DFT results

[DD-PBE0 on HSE06 geometries] 4H-SiC, pair made of Sc substituting for Si and Cl substituting for C, 4H polytype, charge +1, spin 1/2, on the quasi-cubic site of C and the quasi-cubic site of Si, about Cs symmetry, nucleus: Sc with 4 C at 2.06 to 2.36 Å and 1 Cl at 2.49 Å, part of the defect, 4.11 Å from the atom with the most spin (remark: not checked against measurements): scandium-45 quadrupole coupling constant (QCC) = -43.9 MHz
[DFT-HSE06] AlN, pair made of Sc substituting for Al and Be substituting for Al, charge +1, spin 1, about C1 symmetry, nucleus: Sc with 4 N at 2.02 to 2.14 Å, part of the defect, 3.77 Å from the atom with the most spin (remark: not checked against measurements): scandium-45 quadrupole coupling constant (QCC) = -19.1 MHz, asymmetry parameter of the electric-field-gradient (EFG) tensor = 0.49